Relaxed structures from a DFT study of these cases:
- Ge on Ga's site with added H near the interface of Al2O3 on cation-terminated In0.5Ga0.5As(001)
- Ge on Ga's site near the interface of Al2O3 on cation-terminated In0.5Ga0.5As(001)

They can include metastable forms and reference structures, such as a clean host or a free molecule. Learned potentials proposed many of the starting structures, and made any amorphous part.

A periodic cell (Al58As48Ga27GeH2In28O98, charge +1), relaxed in HSE06:
262
Lattice="11.849 0 0 0 11.7451 0 0.4268 0.5867 31.418" pbc="T T T"
In 6.512 5.633 0.021
In 0.497 0.101 0.066
Ga 9.087 3.129 0.077
O 7.876 10.582 0.124
Ga 2.664 3.304 0.235
In 11.42 6.606 0.27
In 6.147 0.046 0.46
Ga 2.928 9.158 0.841
Ga 8.973 9.267 0.839
As 4.402 4.725 1.526
As 7.658 1.801 1.66
As 10.268 4.7 1.655
As 1.695 1.663 1.832
As 1.551 7.465 1.824
As 7.539 7.456 1.754
As 10.564 10.766 1.878
As 4.444 10.613 2.01
In 0.062 3.217 3.115
In 5.947 3.259 3.079
Ga 9.041 0.361 3.219
Ga 3.117 6.079 3.182
Ga 8.904 6.065 3.24
In 6.017 8.953 3.288
In 0.099 9.111 3.313
Ga 3.03 0.34 3.392
As 1.702 4.63 4.635
As 7.653 10.532 4.629
As 4.487 1.792 4.721
As 10.336 1.834 4.716
As 7.539 4.623 4.698
As 4.356 7.583 4.737
As 10.321 7.567 4.677
As 1.701 10.542 4.794
In 6.058 0.238 6.128
In 0.117 6.124 6.113
Ga 8.979 9.066 6.13
In 11.914 0.309 6.158
Ga 3.061 3.214 6.154
Ga 8.947 3.225 6.182
In 5.998 6.13 6.167
Ga 3.047 9.075 6.226
As 1.693 1.75 7.634
As 7.611 1.721 7.644
As 4.41 4.67 7.647
As 10.351 4.688 7.625
As 1.669 7.593 7.649
As 7.602 7.617 7.626
As 10.334 10.544 7.612
As 4.444 10.554 7.643
Ga 3.06 0.275 9.089
Ga 8.984 0.255 9.088
In 6.018 3.202 9.093
In 11.94 3.215 9.094
Ga 3.049 6.134 9.094
Ga 8.988 6.156 9.081
In 6.007 9.067 9.108
In 11.913 9.077 9.083
As 1.661 10.549 10.549
As 4.426 1.746 10.575
As 10.36 1.72 10.569
As 1.669 4.703 10.573
As 7.625 4.681 10.564
As 4.426 7.571 10.579
As 10.35 7.603 10.589
As 7.615 10.536 10.568
In 6.042 0.277 12.016
Ga 3.049 3.237 11.995
Ga 9.03 3.233 12.005
Ga 3.005 9.039 11.967
Ga 8.937 9.038 12.024
In 11.966 0.288 12.056
In 6.051 6.136 12.067
In 11.949 6.154 12.081
As 4.398 10.504 13.364
As 1.68 1.825 13.491
As 7.634 1.801 13.502
As 4.434 4.652 13.499
As 10.37 4.656 13.549
As 10.334 10.501 13.497
As 7.656 7.576 13.578
As 1.663 7.655 13.56
Ga 3.088 12.018 14.759
Ge 8.998 0.284 14.891
Ga 3.062 6.127 14.937
In 5.998 9.132 14.87
In 5.97 3.203 15.05
In 11.952 3.234 15.074
Ga 9.031 6.075 15.074
In 11.818 8.993 15.098
As 1.615 10.711 16.218
As 7.479 10.769 16.301
As 4.508 1.47 16.358
As 4.513 7.58 16.381
As 10.372 1.585 16.472
As 7.645 4.563 16.543
As 1.769 4.712 16.494
As 10.401 7.432 16.695
Ga 2.913 9.063 17.425
Ga 8.796 9.111 17.512
Ga 3.07 2.92 17.651
In 6.416 6.467 17.813
In 0.458 0.471 18.04
Ga 8.846 2.819 17.997
O 1.534 8.018 18.155
In 6.069 0.444 18.327
In 0.54 6.193 18.334
O 7.369 8.207 18.364
O 1.602 2.143 18.582
O 7.846 1.5 18.929
O 4.341 3.348 18.949
H 9.724 3.652 18.969
O 2.836 10.031 19.092
O 8.773 10.18 19.106
O 3.37 6.029 19.52
O 4.325 0.726 19.608
Al 1.375 8.991 19.601
O 5.758 10.308 19.646
O 0.733 4.633 19.775
Al 4.582 4.85 19.802
O 6.069 5.85 19.785
Al 7.241 9.325 19.754
O 11.533 9.361 19.842
O 11.658 11.792 19.94
Al 1.164 2.966 20.086
Al 10.212 10.656 20.136
Al 4.054 10.811 20.153
O 11.824 6.973 20.46
Al 4.391 2.264 20.6
Al 8.035 1.487 20.763
O 11.482 2.515 20.825
O 6.295 2.217 20.892
O 2.3 8.331 20.948
Al 3.117 6.817 21.01
O 9.593 0.495 21.114
O 2.62 2.944 21.091
O 7.21 8.225 21.176
Al 0.475 5.526 21.26
Al 11.035 8.351 21.335
O 4.774 4.031 21.38
Al 6.221 6.724 21.362
O 9.609 9.532 21.387
O 8.594 3.108 21.489
Al 11.442 0.865 21.648
O 3.22 10.63 21.796
Al 6.733 3.694 21.913
O 7.368 11.939 21.921
Al 10.318 3.297 21.952
O 2.139 5.668 21.995
O 4.576 6.932 21.982
O 4.333 1.199 22.179
O 10.977 4.921 22.239
O 6.954 5.445 22.348
O 1.276 0.934 22.386
Al 3.084 4.093 22.446
O 9.926 7.397 22.458
Al 8.522 8.555 22.483
O 0.37 9.053 22.516
Al 2.186 9.257 22.469
Al 6.011 1.09 22.625
Al 9.007 11.499 22.808
Al 2.896 12.11 22.826
O 10.892 11.432 23.006
O 11.034 2.312 23.244
O 6.556 2.693 23.353
Al 10.297 6.048 23.501
O 1.627 3.753 23.608
O 2.912 8.104 23.625
O 8.579 9.963 23.649
O 4.182 4.761 23.697
Al 1.07 2.064 23.795
Al 3.833 6.566 23.814
O 7.63 7.691 23.815
Al 11.835 10.224 23.808
O 8.873 1.165 23.95
Al 7.292 5.994 24.042
O 1.822 10.334 24.053
O 8.968 5.183 24.238
O 6.207 0.462 24.382
O 2.821 1.289 24.361
O 11.779 6.367 24.437
Al 7.368 1.776 24.599
Al 1.207 5.116 24.729
O 5.313 6.82 24.729
Al 10.333 1.691 24.916
Al 8.202 8.944 25.084
Al 2.429 8.981 25.087
O 12.112 1.462 25.233
Al 5.059 4.653 25.244
O 6.818 4.785 25.237
O 2.655 5.948 25.245
O 11.051 9.561 25.229
O 6.384 9.552 25.391
O 9.501 7.565 25.536
Al 8.557 4.15 25.714
Al 11.43 7.777 25.702
O 10.264 3.371 25.785
Al 3.718 1.469 25.889
Al 5.424 8.167 25.894
Al 6.111 11.231 25.866
O 4.643 3.034 25.966
O 7.866 2.525 26.053
O 1.273 8.32 26.203
O 3.754 8.764 26.202
O 9.773 0.509 26.283
O 1.057 4.316 26.308
O 4.608 11.82 26.543
O 8.623 9.703 26.676
Al 10.312 10.513 26.692
Al 0.763 1.057 26.839
O 4.549 5.366 26.897
Al 2.64 5.113 27.018
O 11.16 6.579 27.049
Al 9.396 6.663 27.047
O 2.417 1.492 27.123
Al 11.444 3.673 27.093
O 6.595 7.477 27.078
O 12.118 11.185 27.055
O 6.977 12.062 27.215
O 8.733 5.059 27.251
Al 8.485 1.298 27.379
Al 2.627 8.102 27.586
Al 4.87 3.675 27.734
O 11.575 2.076 27.872
O 1.941 6.463 27.975
Al 7.656 8.848 28.021
Al 5.616 6.341 28.121
O 3.12 3.818 28.204
O 10.848 9.461 28.202
Al 12.131 6.214 28.443
O 4.19 7.57 28.39
O 6.086 9.709 28.435
Al 5.44 12.129 28.357
O 4.93 2.107 28.47
O 8.773 2.688 28.527
O 6.272 4.63 28.471
O 8.885 7.477 28.456
Al 0.393 10.415 28.604
Al 8.012 4.238 28.718
O 11.772 4.503 28.684
O 1.989 9.536 28.672
Al 3.101 1.963 28.756
O 9.26 12.079 28.838
O 3.738 11.912 29.141
Al 10.617 1.387 29.236
Al 10.012 8.483 29.448
Al 5.216 8.568 29.416
O 8.467 9.521 29.496
O 6.189 7.112 29.749
O 11.463 7.195 29.676
Al 3.052 10.48 29.749
O 11.791 11.763 29.719
Al 8.088 11.17 29.778
O 6.532 12.037 29.837
O 1.736 2.132 29.916
Al 0.649 3.534 30.017
O 8.314 4.755 30.441
O 10.897 2.677 30.556
O 4.197 9.38 30.57
H 4.143 3.253 30.686
O 1.494 4.638 31.074
O 10.449 8.791 31.179
O 2.166 10.778 31.237

A periodic cell (Al58As48Ga27GeH2In28O98, charge -1), relaxed in HSE06:
262
Lattice="11.849 0 0 0 11.7451 0 0.4268 0.5867 31.418" pbc="T T T"
In 6.512 5.643 0.031
In 0.503 0.105 0.087
Ga 9.084 3.132 0.075
O 7.865 10.583 0.13
Ga 2.673 3.305 0.242
In 11.415 6.611 0.275
In 6.138 0.054 0.464
Ga 8.965 9.268 0.845
Ga 2.929 9.165 0.85
As 4.401 4.73 1.519
As 7.651 1.808 1.649
As 10.264 4.701 1.651
As 1.694 1.673 1.839
As 1.549 7.469 1.817
As 7.535 7.46 1.759
As 10.56 10.765 1.873
As 4.442 10.62 2.015
In 0.053 3.219 3.126
In 5.94 3.262 3.083
Ga 9.03 0.36 3.21
Ga 3.11 6.079 3.18
Ga 8.9 6.066 3.246
In 6.015 8.96 3.3
In 0.094 9.11 3.318
Ga 3.023 0.343 3.403
As 1.697 4.636 4.626
As 7.652 10.541 4.622
As 4.482 1.796 4.719
As 10.318 1.826 4.699
As 7.531 4.624 4.69
As 4.347 7.582 4.722
As 10.319 7.564 4.673
As 1.694 10.541 4.79
In 6.054 0.242 6.138
In 0.113 6.122 6.125
Ga 8.976 9.07 6.132
In 11.89 0.301 6.155
Ga 3.05 3.218 6.157
Ga 8.932 3.212 6.179
In 5.985 6.131 6.168
Ga 3.042 9.07 6.227
As 7.598 1.727 7.646
As 1.659 1.756 7.602
As 4.399 4.673 7.638
As 10.345 4.662 7.597
As 1.666 7.593 7.645
As 7.59 7.624 7.6
As 4.441 10.546 7.625
As 10.33 10.533 7.61
Ga 3.017 0.264 9.046
Ga 8.97 6.132 9.036
Ga 8.968 0.244 9.095
In 5.997 3.208 9.114
In 11.922 3.204 9.115
Ga 3.045 6.136 9.109
In 6.013 9.076 9.119
In 11.91 9.067 9.106
As 4.332 1.757 10.508
As 7.61 4.71 10.537
As 10.351 7.523 10.531
As 1.661 10.557 10.534
As 10.343 1.709 10.57
As 1.654 4.704 10.569
As 4.426 7.577 10.576
As 7.617 10.537 10.568
In 5.968 0.332 11.948
Ga 3.008 3.229 12.017
Ga 8.993 3.244 11.997
Ga 9.016 8.993 11.987
Ga 3.008 9.051 11.984
In 11.963 0.28 12.078
In 11.932 6.129 12.114
In 6.055 6.155 12.095
As 7.538 1.868 13.411
As 10.402 10.422 13.44
As 4.405 10.51 13.37
As 1.636 1.841 13.528
As 4.419 4.654 13.49
As 10.377 4.606 13.568
As 7.653 7.613 13.584
As 1.661 7.651 13.555
Ge 8.108 11.236 13.985
Ga 3.06 12.006 14.759
Ga 3.034 6.1 14.925
In 5.984 3.232 15.043
Ga 9.013 6.061 15.036
In 5.968 9.139 14.972
In 11.856 9.021 15.109
In 11.83 3.115 15.221
As 4.517 1.482 16.333
As 1.613 10.742 16.274
As 10.248 1.368 16.4
As 4.481 7.517 16.393
As 7.49 10.799 16.351
As 7.703 4.54 16.539
As 1.743 4.679 16.471
As 10.4 7.432 16.66
Ga 2.912 9.055 17.41
Ga 8.786 9.104 17.491
Ga 3.083 2.916 17.64
In 6.451 6.436 17.78
In 0.319 0.624 17.997
Ga 9.005 2.72 17.99
O 1.539 8.006 18.169
In 6.103 0.435 18.291
In 0.52 6.188 18.287
O 7.395 8.161 18.383
O 1.66 2.134 18.622
O 7.866 1.493 18.956
O 4.353 3.343 18.961
H 9.633 3.691 19.036
O 2.868 10.004 19.104
O 8.786 10.142 19.128
O 3.391 6.027 19.534
O 4.377 0.711 19.624
Al 1.391 9 19.594
Al 7.247 9.297 19.746
O 5.763 10.257 19.695
O 0.755 4.639 19.775
Al 4.606 4.851 19.796
O 6.09 5.847 19.786
O 11.546 9.348 19.86
O 11.686 11.769 19.95
Al 1.196 2.977 20.088
Al 10.231 10.641 20.124
Al 4.082 10.793 20.149
O 11.82 6.971 20.484
Al 4.411 2.264 20.586
Al 8.053 1.49 20.758
O 11.516 2.509 20.844
O 6.312 2.221 20.919
Al 3.132 6.828 21.007
O 2.298 8.333 20.964
O 9.615 0.503 21.123
O 2.64 2.949 21.112
O 7.24 8.215 21.193
Al 0.497 5.53 21.251
Al 11.053 8.353 21.346
O 4.795 4.043 21.386
Al 6.236 6.723 21.35
O 9.639 9.555 21.424
O 8.611 3.109 21.517
Al 11.473 0.834 21.605
O 3.23 10.64 21.81
Al 6.755 3.703 21.913
O 7.392 11.954 21.941
Al 10.34 3.29 21.953
O 2.16 5.679 22.01
O 4.593 6.945 21.99
O 4.348 1.222 22.188
O 11.002 4.918 22.239
O 1.285 0.939 22.396
Al 3.112 4.1 22.443
O 6.976 5.454 22.355
O 9.934 7.403 22.478
Al 8.535 8.565 22.49
O 0.38 9.057 22.54
Al 2.195 9.269 22.473
Al 6.03 1.116 22.61
Al 9.031 11.503 22.801
Al 2.913 12.133 22.818
O 10.914 11.456 23.025
O 11.048 2.36 23.286
O 6.573 2.715 23.366
Al 10.324 6.039 23.487
O 1.65 3.759 23.62
O 2.923 8.116 23.636
O 4.196 4.776 23.702
O 8.589 9.974 23.665
Al 1.063 2.078 23.789
Al 3.844 6.578 23.795
O 7.638 7.702 23.836
Al 11.846 10.236 23.817
O 8.894 1.163 23.964
Al 7.332 5.997 24.036
O 1.825 10.339 24.076
O 8.996 5.191 24.25
O 6.216 0.481 24.386
O 2.833 1.295 24.367
O 11.787 6.37 24.448
Al 7.389 1.784 24.591
Al 1.221 5.12 24.728
O 5.3 6.828 24.749
Al 10.349 1.703 24.919
Al 2.432 8.987 25.094
Al 8.209 8.956 25.091
O 12.127 1.475 25.245
Al 5.072 4.697 25.248
O 6.835 4.815 25.248
O 11.06 9.572 25.242
O 2.662 5.953 25.256
O 6.387 9.568 25.403
O 9.507 7.585 25.557
Al 8.566 4.16 25.725
Al 11.433 7.782 25.704
O 10.267 3.377 25.815
Al 3.732 1.492 25.884
Al 5.426 8.181 25.896
Al 6.123 11.252 25.865
O 4.649 3.065 25.971
O 7.871 2.535 26.05
O 1.277 8.324 26.215
O 3.756 8.778 26.217
O 9.788 0.522 26.302
O 1.063 4.326 26.315
O 4.623 11.845 26.55
O 8.627 9.721 26.684
Al 10.32 10.524 26.693
Al 0.781 1.065 26.842
O 4.553 5.388 26.912
Al 2.646 5.126 27.016
O 2.433 1.506 27.127
Al 11.458 3.677 27.102
O 11.164 6.585 27.058
Al 9.402 6.674 27.057
O 6.593 7.496 27.09
O 12.135 11.194 27.064
O 6.99 12.072 27.224
O 8.731 5.076 27.26
Al 8.492 1.319 27.385
Al 2.632 8.111 27.592
Al 4.872 3.693 27.735
O 11.592 2.08 27.884
O 1.948 6.471 27.985
Al 7.659 8.865 28.024
Al 5.616 6.359 28.131
O 3.124 3.833 28.21
O 10.855 9.472 28.207
Al 12.138 6.221 28.448
O 4.191 7.584 28.408
O 6.091 9.724 28.447
Al 5.448 12.147 28.355
O 4.937 2.126 28.475
O 8.744 2.707 28.529
O 6.268 4.65 28.484
O 8.887 7.491 28.465
Al 0.406 10.417 28.607
Al 8.005 4.258 28.724
O 11.779 4.51 28.693
O 2 9.544 28.682
Al 3.109 1.977 28.76
O 9.271 12.104 28.858
O 3.747 11.924 29.144
Al 10.652 1.375 29.249
Al 5.223 8.582 29.426
Al 10.015 8.497 29.45
O 8.476 9.542 29.493
O 11.471 7.207 29.678
O 11.81 11.757 29.73
O 6.195 7.128 29.758
Al 3.062 10.494 29.756
Al 8.091 11.189 29.784
O 6.535 12.053 29.839
O 1.739 2.134 29.916
Al 0.657 3.538 30.022
O 8.317 4.773 30.444
O 10.905 2.678 30.557
O 4.206 9.395 30.579
H 4.139 3.234 30.689
O 1.505 4.642 31.074
O 10.442 8.794 31.181
O 2.174 10.789 31.241

A periodic cell (Al58As48Ga27GeH2In28O98, net moment 1 μB), relaxed in HSE06:
262
Lattice="11.849 0 0 0 11.7451 0 0.4268 0.5867 31.418" pbc="T T T"
In 6.51 5.637 0.025
In 0.503 0.098 0.081
Ga 9.082 3.126 0.071
O 7.869 10.58 0.127
Ga 2.669 3.301 0.236
In 11.414 6.605 0.272
In 6.14 0.046 0.462
Ga 2.929 9.157 0.847
Ga 8.966 9.263 0.842
As 4.4 4.724 1.518
As 10.262 4.696 1.65
As 7.651 1.802 1.651
As 1.696 1.666 1.835
As 1.548 7.463 1.817
As 7.534 7.455 1.756
As 10.561 10.76 1.873
As 4.441 10.614 2.014
In 0.055 3.215 3.118
In 5.941 3.258 3.079
Ga 9.034 0.359 3.208
Ga 3.112 6.074 3.176
Ga 8.9 6.061 3.242
In 6.014 8.953 3.295
In 0.096 9.105 3.314
Ga 3.024 0.338 3.4
As 1.699 4.629 4.625
As 7.653 10.537 4.618
As 4.483 1.791 4.719
As 10.326 1.824 4.703
As 7.532 4.619 4.693
As 4.348 7.576 4.726
As 10.319 7.561 4.673
As 1.695 10.536 4.792
In 6.057 0.236 6.13
In 0.114 6.115 6.114
Ga 8.976 9.069 6.125
In 11.9 0.302 6.157
Ga 3.051 3.213 6.153
Ga 8.938 3.212 6.176
In 5.988 6.127 6.167
Ga 3.044 9.067 6.224
As 7.604 1.718 7.645
As 1.673 1.751 7.617
As 4.403 4.664 7.642
As 10.347 4.666 7.603
As 1.664 7.588 7.643
As 7.593 7.626 7.603
As 4.446 10.544 7.628
As 10.328 10.537 7.613
Ga 8.983 6.149 9.041
Ga 8.976 0.249 9.099
Ga 3.047 0.27 9.06
In 6.006 3.198 9.104
In 11.921 3.199 9.102
Ga 3.042 6.128 9.097
In 6.011 9.071 9.112
In 11.909 9.068 9.092
As 4.393 1.734 10.548
As 7.617 4.705 10.532
As 1.667 10.55 10.528
As 10.345 1.71 10.583
As 1.652 4.696 10.563
As 4.426 7.57 10.568
As 10.342 7.565 10.556
As 7.612 10.533 10.58
In 6.022 0.299 12.008
Ga 3.026 3.224 11.989
Ga 8.981 3.241 11.993
Ga 3.006 9.039 11.961
Ga 8.966 9.014 12.008
In 11.952 0.245 12.061
In 6.047 6.136 12.067
In 11.935 6.143 12.087
As 4.395 10.505 13.362
As 1.654 1.812 13.488
As 7.559 1.857 13.461
As 10.358 4.635 13.549
As 4.406 4.659 13.475
As 1.671 7.641 13.543
As 10.362 10.427 13.473
As 7.652 7.582 13.574
Ga 3.072 12.012 14.76
Ge 9.019 0.324 14.853
Ga 3.062 6.129 14.918
In 6.004 9.151 14.887
In 5.935 3.216 15.01
In 11.937 3.217 15.105
Ga 9.018 6.064 15.066
In 11.826 8.966 15.07
As 1.594 10.704 16.219
As 4.506 1.474 16.343
As 7.482 10.79 16.309
As 4.508 7.581 16.373
As 10.39 1.599 16.549
As 7.623 4.553 16.525
As 1.777 4.713 16.486
As 10.389 7.432 16.685
Ga 2.904 9.063 17.416
Ga 8.78 9.117 17.505
Ga 3.082 2.921 17.645
In 6.414 6.465 17.799
Ga 8.852 2.854 18.021
In 0.461 0.493 18.051
O 1.54 8.003 18.162
In 6.083 0.421 18.3
In 0.514 6.189 18.305
O 7.376 8.19 18.377
O 1.641 2.139 18.606
O 7.851 1.508 18.935
O 4.354 3.343 18.955
H 9.62 3.752 19.034
O 2.831 10.028 19.094
O 8.772 10.168 19.122
O 3.391 6.026 19.524
O 4.348 0.715 19.612
Al 1.374 8.983 19.598
O 5.749 10.274 19.675
O 0.744 4.636 19.772
Al 4.6 4.847 19.8
O 6.085 5.846 19.787
Al 7.238 9.313 19.756
O 11.527 9.346 19.838
O 11.683 11.768 19.964
Al 1.18 2.973 20.088
Al 10.218 10.648 20.134
Al 4.058 10.8 20.15
O 11.828 6.974 20.471
Al 4.402 2.26 20.59
Al 8.043 1.484 20.757
O 11.496 2.509 20.829
O 6.303 2.213 20.906
Al 3.128 6.82 21.006
O 2.304 8.331 20.953
O 9.604 0.497 21.113
O 2.631 2.948 21.101
O 7.225 8.219 21.187
Al 0.488 5.527 21.253
Al 11.04 8.349 21.337
O 4.789 4.033 21.383
Al 6.23 6.721 21.358
O 9.622 9.543 21.408
O 8.601 3.103 21.502
Al 11.457 0.85 21.633
O 3.221 10.634 21.802
Al 10.328 3.291 21.949
Al 6.741 3.694 21.914
O 7.381 11.94 21.926
O 2.152 5.672 21.998
O 4.585 6.936 21.986
O 4.34 1.207 22.181
O 10.99 4.918 22.235
O 1.281 0.938 22.392
Al 3.098 4.095 22.445
O 6.966 5.445 22.351
O 9.928 7.396 22.464
Al 8.527 8.557 22.488
O 0.373 9.056 22.52
Al 2.19 9.261 22.469
Al 6.021 1.098 22.614
Al 9.018 11.496 22.803
Al 2.905 12.121 22.823
O 10.901 11.441 23.015
O 11.041 2.331 23.26
O 6.563 2.699 23.359
Al 10.31 6.039 23.491
O 1.636 3.756 23.612
O 2.914 8.107 23.628
O 4.188 4.766 23.698
O 8.583 9.964 23.658
Al 1.067 2.07 23.793
Al 3.836 6.57 23.804
O 7.633 7.692 23.825
Al 11.839 10.226 23.81
O 8.883 1.16 23.953
Al 7.316 5.99 24.038
O 1.82 10.332 24.063
O 8.984 5.182 24.242
O 6.213 0.465 24.38
O 2.827 1.292 24.364
O 11.781 6.367 24.44
Al 7.379 1.774 24.592
Al 1.211 5.116 24.729
O 5.302 6.82 24.74
Al 10.339 1.694 24.917
Al 8.203 8.947 25.088
Al 2.428 8.98 25.09
O 12.118 1.467 25.238
Al 5.064 4.678 25.246
O 6.826 4.798 25.242
O 2.656 5.948 25.249
O 11.054 9.563 25.233
O 6.384 9.556 25.396
O 9.502 7.573 25.546
Al 8.561 4.151 25.72
Al 11.428 7.777 25.703
O 10.265 3.371 25.8
Al 3.725 1.481 25.887
Al 5.423 8.171 25.895
Al 6.118 11.239 25.865
O 7.869 2.526 26.046
O 4.644 3.05 25.968
O 1.272 8.319 26.208
O 3.752 8.767 26.209
O 9.779 0.513 26.292
O 1.058 4.317 26.311
O 4.616 11.832 26.544
O 8.623 9.71 26.679
Al 10.314 10.516 26.69
Al 0.771 1.058 26.839
O 4.547 5.377 26.905
Al 2.641 5.116 27.017
O 2.424 1.497 27.124
Al 11.45 3.671 27.098
O 11.159 6.578 27.053
Al 9.396 6.666 27.052
O 6.592 7.485 27.084
O 12.126 11.186 27.058
O 6.984 12.064 27.219
O 8.728 5.067 27.254
Al 8.486 1.31 27.383
Al 2.629 8.103 27.589
Al 4.868 3.683 27.735
O 11.582 2.073 27.877
O 1.943 6.464 27.979
Al 7.656 8.855 28.022
Al 5.613 6.35 28.127
O 3.119 3.822 28.207
O 10.85 9.463 28.202
Al 12.133 6.214 28.445
O 4.189 7.575 28.401
O 6.086 9.716 28.438
Al 5.443 12.136 28.355
O 4.931 2.114 28.471
O 8.735 2.699 28.524
O 6.263 4.641 28.479
O 8.883 7.482 28.46
Al 0.402 10.409 28.602
Al 8 4.25 28.72
O 11.775 4.503 28.688
O 1.996 9.535 28.676
Al 3.103 1.966 28.758
O 9.268 12.095 28.851
O 3.741 11.915 29.141
Al 10.648 1.366 29.247
Al 10.011 8.488 29.448
Al 5.219 8.575 29.421
O 8.471 9.533 29.491
O 11.466 7.199 29.676
O 11.807 11.749 29.725
O 6.193 7.121 29.753
Al 3.057 10.484 29.753
Al 8.091 11.181 29.781
O 6.533 12.042 29.837
O 1.734 2.128 29.915
Al 0.652 3.533 30.02
O 8.313 4.765 30.441
O 10.9 2.672 30.553
O 4.202 9.385 30.575
H 4.135 3.235 30.68
O 1.498 4.637 31.074
O 10.441 8.789 31.179
O 2.171 10.78 31.24
